Computed values

Formula & System & Theory & Remark & ΔE from the pre-impact slab and free projectile to the relaxed slab and everything that left it, at rest [eV] \\
\hline
p(2×2)-reconstructed clean Si(100) with buckled dimers & one impact of a neutral 25 eV Ar atom, incident at 75° from the normal, on a line that passes 0.90 Å from Si at the top and 1.96 Å from Si 0.7 Å below the top, slab at 0 K & r2SCAN+rVV10 on r2SCAN geometries & not checked against measurements; one trajectory, not a mean; too near zero to tell its sign & 0.24 \\